Computed values

At the r²SCAN+rVV10 level, the (110) surface of La3 Mg1 O1 (Pm-3m) (terminated by 2 La over LaMgO) shows a work function of 2.7 eV.
At the r2SCAN level, the (111) surface of Heusler Co$_2$NbSn (terminated by a half layer of Sn over Co) shows a work function of 4.5 eV.